DFT results

- K2TlInCl8 in I-4: r²SCAN electron effective mass 1.13 m_0